First-principles data

Si2Cl6 on amorphous Al2O3 with fluorine at 7.2 per nm², coverage 0.90 per nm², intact
functional: r²SCAN+rVV10
remark: one small patch, and a learned potential made the glass; the surface is metastable, as it has a lower form
net atoms-in-molecules (Bader) charge on the adsorbate: 0.04 e
adsorption-induced vacuum level shift: -0.61 eV